Simulation summary

When the neutral Ti_{i} defect in TiSiC2 (R3m, no. 160) (28-atom simulation cell, with respect to the elemental phases) is calculated with MACE-MPA-0 (machine-learned potential), the energy of formation is -0.45 eV. We ran PBEsol on MgHgZnTe3 (Imm2, no. 44) and found that its a-axis length is 4.470 angstrom, its unit-cell parameter b is 4.488 angstrom and its unit-cell edge length c is 19.07 angstrom.